DFT results

crystal; space group; system; method; remark; result
TaNbP2; Pmm2; Pmm2 order with 12% unlike pairs; r2SCAN; -; E_f -1.06 eV per atom
GaAl3As3Sb; R3m, rhombohedral; -; PBEsol; -; Debye temperature Θ_D from the average sound velocity 334.0 K
ScAlN2; P3m1; -; PBE; -; "Hill shear modulus 66.16 GPa; polycrystalline Young's modulus (Hill) 174.3 GPa; elastic stiffness coefficient c11 263.4 GPa; elastic stiffness coefficient c12 109.7 GPa; elastic stiffness coefficient c13 119.0 GPa"
chalcopyrite LiInSe2; I-42d; -; SevenNet-0 (machine-learned potential); -; V/N 27.1 Å^3/atom
Ta4MnS8; P63/mmc, hexagonal; -; MACE-MPA-0 (machine-learned potential); not the ground state; V/N 18.4 Å^3/atom
InTiO3; Pm-3m, cubic; same cell size and shape as LaTiO3; PBE; -; theoretical bandgap energy 0.00 eV
Ga3Al3NSb5; P3m1, trigonal; -; LDA; -; E_f -0.01 eV per atom
Fe3Ni5Pt8; Amm2, orthorhombic; -; PBEsol; -; V/N 13.1 Å^3/atom